- a-InGaZnO4, O atom (bonded to 2 In and 1 Ga at 1.91 to 2.07 Å), pristine structure from quench run 5: r²SCAN with semicore states (remark: such values missed their lab check; a learned potential made the glass) ¹⁷O QCC (C_Q) 6.12 MHz
- bare Ru(0001) surface, reaction triazole → C2H2N3* + H* (by N-H scission; triazole = 1,2,4-triazole), 1.01 nm² supercell: r²SCAN+rVV10 (remark: this method missed its lab check on barriers) E_TS − E_IS, with the adsorbed state as initial state (IS) 0.65 eV, apparent barrier (transition state vs. separated reactants) -0.97 eV
- gas-phase reaction cyclo[C(CHCH2)CHCHCHCHCH] → cyclo[C(CCH2)CHCHCHCHCH] + H: a collision-limit estimate on ωB97M-V//PBE0-D3(BJ) with Lindemann falloff (remark: not checked against measurements) log10(k_max / s⁻¹) at 300 °C in 100 Pa N2, with k_max an upper bound on the rate constant -21.9
- the transition state for diffusion of O into the Al/Ir-terminated IrAl(110) surface, 2.0 O atoms/nm², between its most stable site up to 2.15 Å deep and that 2.15 to 4.3 Å deep: rev-vdW-DF2 (remark: a whole plane shifted sideways, so it may depend on the slab's size) maximum displacement of the host atoms 0.56 Å, E_strain(host) 2.11 eV
- amorphous In-Ga-Zn oxide (In:Ga:Zn = 5:1:6), O atom (bonded to 1 In, 1 Ga and 1 Zn; to 1 In, 1 Ga and 2 Zn without the defect; 3.69 Å from the defect) at interstitial H (charge -1; as a hydroxyl; nearest metals Zn at 2.3 Å, Zn at 2.4 Å, In at 2.7 Å, In at 2.7 Å and In at 3.1 Å): LAK on r²SCAN geometries (remark: such values missed their lab check; a learned potential made the glass; metals trap two of the electrons, and in HSE06 such forms are almost never as stable as charge +1; includes a lasting rearrangement of the glass) ¹⁷O QCC (C_Q) 3.30 MHz
- 4H-SiC, Ga_C, 4H, C(h) site, charge state +2, 3 unpaired electrons, free-carrier scattering neglected, defect concentration 1×10²⁰ cm⁻³: PBEsol (partly with r²SCAN force constants) + T-matrix and Boltzmann transport (remark: the same calculation in r2SCAN missed its lab check on dopants that give free carriers; the defect's scattering is probably a little low; leaves out scattering by the defect's spin or reorientation; from a small supercell, whose images affect the defect strongly) mode-averaged phonon-defect scattering rate at ν = 2 THz 1.2 ns⁻¹, mode-averaged phonon-defect scattering rate at ν = 3 THz 19 ns⁻¹, mode-averaged phonon-defect scattering rate at ν = 4 THz 580 ns⁻¹, mode-averaged phonon-defect scattering rate at ν = 6 THz 53 ns⁻¹, mode-averaged phonon-defect scattering rate at ν = 8 THz 130 ns⁻¹, mode-averaged phonon-defect scattering rate at ν = 12 THz 140 ns⁻¹
- the gas-phase dissociative ionization e⁻ + Re(OH)4 → Re(OH)3⁺ + OH + 2 e⁻: ωB97M-V//ωB97X-D3(BJ) (remark: not checked against measurements; a ground state's spin is unsure) thermochemical threshold E_th(0 K) 10.95 eV
- monoclinic ZrO2, As_Zr, charge -2, spin 1/2, about C1 symmetry, nucleus: Zr with 7 O at 2.06 to 2.28 Å, 3.16 Å from the atom with the most spin: HSE06 (remark: this charge is never the stable one; the isotropic part is numerically unsure by about 3 MHz; the isotropic part lacks core polarization) isotropic component of the ⁹¹Zr hyperfine tensor 5.23 MHz
- amorphous oxide of In and Ga in the atomic ratio 3:1, O atom (bonded to 3 In and 1 Ga; 3.22 Å from the defect) at an O vacancy (charge 0; the missing O was bonded to 3 In and 1 Ga; nearest metals Ga at 1.6 Å, In at 1.9 Å, In at 2.4 Å, In at 2.5 Å and In at 3.7 Å): r2SCAN (remark: such values missed their lab check; a learned potential made the glass) ¹⁷O QCC (C_Q) -2.41 MHz, electric field gradient asymmetry parameter 0.52
- stepped Si(001)-(2×1) with rebonded SB steps, H-terminated except at the reaction site, reaction B(CH3)3(g) → B(CH3)2* + CH3* (dissociative adsorption) at two neighbouring rebonded atoms at a step's foot (bare Si and bare Si), 4.73 nm² surface cell: RPBE//r²SCAN+rVV10 (remark: not checked against measurements) adsorption energy before reaction (negative if bound) 0.03 eV, energy change on going from the separated reactants to the product -1.61 eV
- the gas-phase protolysis HfI4 + CH3OH → Hf(CH3O)I3 + HI: ωB97M-V//ωB97X-D3(BJ) Eckart-barrier tunneling enhancement factor at the highest saddle point at 100 °C 0.96, Eckart-barrier tunneling enhancement factor at the highest saddle point at 200 °C 0.95, Eckart-barrier tunneling enhancement factor at the highest saddle point at 300 °C 0.95, Eckart-barrier tunneling enhancement factor at the highest saddle point at 400 °C 0.95
- Br substituting for one Si atom in the outermost atomic layer of Si-terminated NbSi2(10-12), structural relaxation displaces bromine from the site: r²SCAN+rVV10 on rescaled rev-vdW-DF2 geometries (remark: the same calculation in rev-vdW-DF2 missed its lab check on pure metals) ΔE for host + HBr(g) → host with Br replacing one Si + ½ H2(g) + Si(s) -1.23 eV, impurity segregation energy, E(this site) − E(same site type 4.1 Å deep) -4.22 eV